Calculations on RePt2 (Cmcm) with LDA yield a density of electronic states g(E) within roughly 0.2 eV on either side of the Fermi level of 0.675 states/eV per atom.
With LDA, we obtain for B2 cobalt aluminide a density of electronic states g(E) within roughly 0.2 eV on either side of the Fermi level of 0.449 states/eV per atom and an average electron speed at the Fermi level of 3.051 10⁵ m/s.
With WC, we obtain for TiCrRu5Ir (Amm2) (at a pressure of 4 GPa) a density of electronic states g(E) within roughly 0.2 eV on either side of the Fermi level of 1.024 states/eV per atom.
With optB88-vdW, we obtain for Co2Ni2GeSi (P4mm) a density of electronic states g(E) within roughly 0.2 eV on either side of the Fermi level of 1.185 states/eV per atom, a spin polarization P close to the Fermi level of -39.57 % and a highest spin magnetic moment among all atomic sites of 0.390 μB.
Calculations on CGe2Si2 (Imm2) with HSE06 yield a density of electronic states g(E) within roughly 0.2 eV on either side of the Fermi level of 0.017 states/eV per atom.
With r2SCAN, we obtain for SrSbAs (P3m1) a density of electronic states g(E) within roughly 0.2 eV on either side of the Fermi level of 0.198 states/eV per atom, a direction-averaged Drude plasma frequency of 2.829 eV, a Drude plasma frequency for light polarized in the basal plane of 3.397 eV, an orientation-averaged ρλ product of 52.85 10⁻¹⁶ Ω m² and a basal-plane ρλ of 37.48 10⁻¹⁶ Ω m².
Calculations on Al3Ga2N4As (R3m) with HSE06 yield a density of electronic states g(E) within roughly 0.2 eV on either side of the Fermi level of 0.091 states/eV per atom.
With HSE06, we obtain for CsCdBi (P4/nmm) a density of electronic states g(E) within roughly 0.2 eV on either side of the Fermi level of 0.068 states/eV per atom.
Calculations on Cd3SnS4 (P4/mmm) (same cell size and shape as Pb3SnS4) with LDA yield a density of electronic states g(E) within roughly 0.2 eV on either side of the Fermi level of 0.110 states/eV per atom.
Calculations on Fe2Ga2S5 (P-3m1) (+2.4% axial strain in the [11-20] direction) with rVV10 (remark: not the ground state) yield a density of electronic states g(E) within roughly 0.2 eV on either side of the Fermi level of 0.698 states/eV per atom, a spin polarization P close to the Fermi level of -55.62 %, a highest spin magnetic moment among all atomic sites of 3.171 μB, a total energy per atom referenced to zero strain of 1.620 meV/atom and an axial stress under uniaxial loading (tensile positive) of 1.305 GPa.
Calculations on HfSn2 (Cmcm) (-2.25% (001) biaxial strain) with HISS yield a density of electronic states g(E) within roughly 0.2 eV on either side of the Fermi level of 0.258 states/eV per atom, a total energy per atom referenced to zero strain of 10.52 meV/atom and a half-trace of the in-plane stress tensor (compression negative) of -3.555 GPa.
With r2SCAN, we obtain for InAl3N3Sb (P3m1) a density of electronic states g(E) within roughly 0.2 eV on either side of the Fermi level of 0.135 states/eV per atom.
With HISS, we obtain for Sc2TiGaC (P4/mmm) a density of electronic states g(E) within roughly 0.2 eV on either side of the Fermi level of 0.334 states/eV per atom, a Voigt–Reuss–Hill shear modulus of 112.0 GPa, a VRH-averaged elastic modulus E of 262.0 GPa, a stiffness matrix element C11 of 297.3 GPa, a stiffness matrix element C12 of 29.61 GPa and a stiffness matrix element C13 of 51.88 GPa.
With LDA (VWN), we obtain for Ti3In (Pmmn) a density of electronic states g(E) within roughly 0.2 eV on either side of the Fermi level of 0.966 states/eV per atom.
With rSCAN, we obtain for Sr2CdCu (R3m) a density of electronic states g(E) within roughly 0.2 eV on either side of the Fermi level of 0.700 states/eV per atom and an average electron speed at the Fermi level of 5.005 10⁵ m/s.
With r2SCAN, we obtain for Ba3La (P-6m2) a density of electronic states g(E) within roughly 0.2 eV on either side of the Fermi level of 1.453 states/eV per atom, an average electron speed at the Fermi level of 2.154 10⁵ m/s, a direction-averaged Drude plasma frequency of 2.454 eV, a Drude plasma frequency for light polarized in the basal plane of 2.506 eV, an intraband plasma frequency ωp (E ∥ c) of 2.347 eV and an orientation-averaged ρλ product of 26.94 10⁻¹⁶ Ω m².
With LDA, we obtain for NbZr2C (Cmcm) (+3% equibiaxial strain in (010), other strain components zero) a density of electronic states g(E) within roughly 0.2 eV on either side of the Fermi level of 0.981 states/eV per atom.
With r2SCAN+rVV10, we obtain for Mn2CoIn (F-43m) (-0.5% (111) biaxial strain) (remark: not the ground state) a density of electronic states g(E) within roughly 0.2 eV on either side of the Fermi level of 0.688 states/eV per atom, an average electron speed at the Fermi level of 3.373 10⁵ m/s, a spin polarization P close to the Fermi level of -41.40 %, a highest spin magnetic moment among all atomic sites of 3.761 μB, a total energy per atom referenced to zero strain of 0.327 meV/atom and a half-trace of the in-plane stress tensor (compression negative) of -1.146 GPa.
With optPBE-vdW, we obtain for CrMn2Ni (P4/mmm) (+1.5% axial strain in the [100] direction) (remark: doubtful) a density of electronic states g(E) within roughly 0.2 eV on either side of the Fermi level of 0.895 states/eV per atom, an average electron speed at the Fermi level of 2.155 10⁵ m/s, a spin polarization P close to the Fermi level of -49.47 %, a highest spin magnetic moment among all atomic sites of 2.725 μB, a total energy per atom referenced to zero strain of 0.773 meV/atom and an axial stress under uniaxial loading (tensile positive) of 1.313 GPa.
Calculations on SrNiAuZn (R3m) with r2SCAN yield a density of electronic states g(E) within roughly 0.2 eV on either side of the Fermi level of 0.426 states/eV per atom and an average electron speed at the Fermi level of 5.725 10⁵ m/s.
With AM05, we obtain for NiAs-type NbS (P63/mmc) a density of electronic states g(E) within roughly 0.2 eV on either side of the Fermi level of 0.690 states/eV per atom and an average electron speed at the Fermi level of 5.263 10⁵ m/s.
With r2SCAN+SOC, we obtain for ZrNbGaC (P-6m2) a density of electronic states g(E) within roughly 0.2 eV on either side of the Fermi level of 0.325 states/eV per atom.
With LDA, we obtain for SrMg5 (F-43m) a density of electronic states g(E) within roughly 0.2 eV on either side of the Fermi level of 0.550 states/eV per atom.
With r2SCAN, we obtain for Mo2RhNi (P4/mmm) a density of electronic states g(E) within roughly 0.2 eV on either side of the Fermi level of 0.796 states/eV per atom, an average electron speed at the Fermi level of 3.669 10⁵ m/s, a Voigt–Reuss–Hill shear modulus of 120.5 GPa, a VRH-averaged elastic modulus E of 315.1 GPa, a stiffness matrix element C11 of 355.0 GPa and a stiffness matrix element C12 of 253.0 GPa.
With TM, we obtain for TiAuIn (P6_3/mmc) a density of electronic states g(E) within roughly 0.2 eV on either side of the Fermi level of 0.926 states/eV per atom.
Calculations on NiGaO3 (P63/mmc) (-0.5% biaxial strain in the (11-20) plane) with r2SCAN yield a density of electronic states g(E) within roughly 0.2 eV on either side of the Fermi level of 0.250 states/eV per atom, a spin polarization P close to the Fermi level of 100 %, a highest spin magnetic moment among all atomic sites of 1.028 μB, a total energy per atom referenced to zero strain of 0.161 meV/atom and a half-trace of the in-plane stress tensor (compression negative) of -0.748 GPa.
With HSE06, we obtain for Ta4Nb4MnFe (Cmmm) (+0.8% axial strain in the [010] direction) a density of electronic states g(E) within roughly 0.2 eV on either side of the Fermi level of 0.548 states/eV per atom and an axial stress under uniaxial loading (tensile positive) of 1.848 GPa.
Calculations on Sc2CdIn (Fm-3m) with r2SCAN yield a density of electronic states g(E) within roughly 0.2 eV on either side of the Fermi level of 0.808 states/eV per atom and an average electron speed at the Fermi level of 2.721 10⁵ m/s.
With PBEsol, we obtain for Ca2FeCo3Si2P2 (C2) (+2.4% (001) biaxial strain) a density of electronic states g(E) within roughly 0.2 eV on either side of the Fermi level of 0.511 states/eV per atom, a total energy per atom referenced to zero strain of 12.95 meV/atom and a half-trace of the in-plane stress tensor (compression negative) of 5.700 GPa.
Calculations on AgCoZnGa (F-43m) with HSE06 yield a density of electronic states g(E) within roughly 0.2 eV on either side of the Fermi level of 0.196 states/eV per atom, a spin polarization P close to the Fermi level of -9.99 % and a highest spin magnetic moment among all atomic sites of 1.928 μB.
Calculations on CaYPt2 (Fm-3m) with LDA yield a density of electronic states g(E) within roughly 0.2 eV on either side of the Fermi level of 0.406 states/eV per atom and an average electron speed at the Fermi level of 8.453 10⁵ m/s.
Calculations on Ta3PtN (Pm-3m) with BEEF-vdW yield a density of electronic states g(E) within roughly 0.2 eV on either side of the Fermi level of 0.736 states/eV per atom, a Voigt–Reuss–Hill shear modulus of 90.48 GPa, a VRH-averaged elastic modulus E of 242.5 GPa, a stiffness matrix element C11 of 380.2 GPa, a stiffness matrix element C12 of 189.2 GPa and a stiffness matrix element C44 of 87.27 GPa.